Simulation summary

With MEAM (force field), we obtain for the (110) surface of CrMn2Ni in Fm-3m (6.0 Å film) a specific surface energy of 1.67 J m⁻².
With PBEsol+U, we obtain for tetragonal scheelite BiVO4(101) surface (thickness t = 9.3 Å) (remark: doubtful: it includes the strain energy of another functional's geometry) a specific surface energy of 0.68 J m⁻².
With DFT (r2SCAN), we obtain for Nb4VIr5(110) surface in P4/mmm (thickness t = 8.0 Å) a specific surface energy of 3.01 J m⁻².
With DFT (r2SCAN), we obtain for AuAg4(10-11) surface in R-3m (thickness t = 4.9 Å) a specific surface energy of 1.00 J m⁻².
With PET-OMat-S (machine-learned potential), we obtain for Hf5C4N(110) surface in C2/m (thickness t = 12.3 Å) a specific surface energy of 3.34 J m⁻².
Calculations on Mg5HfAu6(100) surface in C2/m (thickness t = 13.9 Å) with hybrid DFT (HSE06) (remark: doubtful: it includes the strain energy of another functional's geometry) yield a specific surface energy of 0.84 J m⁻².
With r²SCAN+rVV10, we obtain for C14 HfFe2(10-10) surface (thickness t = 4.2 Å) (remark: doubtful: it includes the strain energy of another functional's geometry) a specific surface energy of 2.76 J m⁻².
With DFT-PBEsol, we obtain for Ba2Pd6GaAs(11-20) surface in R-3m (thickness t = 9.9 Å) a specific surface energy of 1.02 J m⁻².
With SevenNet-l3i5 (machine-learned potential), we obtain for the (110) surface of NbMo2 in I4/mmm (6.7 Å film) a specific surface energy of 2.21 J m⁻².
With DFT (r2SCAN), we obtain for Ag2Cu3Al8(110) surface in Cmmm (thickness t = 6.8 Å) a specific surface energy of 1.15 J m⁻².
With hybrid DFT (HSE06), we obtain for LaPtGe3(100) surface in I4mm (thickness t = 9.0 Å) (remark: doubtful: it includes the strain energy of another functional's geometry) a specific surface energy of 0.82 J m⁻².
Calculations on Zr2ZnSi(010) surface in Amm2 (thickness t = 3.8 Å) with r²SCAN+D3(BJ) yield a specific surface energy of 2.37 J m⁻².
Calculations on the (100) surface of K2PtH4 in P42/mnm (13.9 Å film) with MS2 (remark: doubtful: it includes the strain energy of another functional's geometry) yield a specific surface energy of 0.23 J m⁻².
Calculations on Co5Pd(110) surface in P4/mmm (thickness t = 3.6 Å) with MEAM (force field) yield a specific surface energy of 2.02 J m⁻².
With optB88-vdW, we obtain for Ag2GeS2Te(100) surface in Imm2 (thickness t = 8.3 Å) (remark: doubtful: it includes the strain energy of another functional's geometry) a specific surface energy of 0.39 J m⁻².
With DFT-PBEsol, we obtain for NbNi3(0001) surface in P6_3/mmc (thickness t = 8.5 Å) a specific surface energy of 2.39 J m⁻².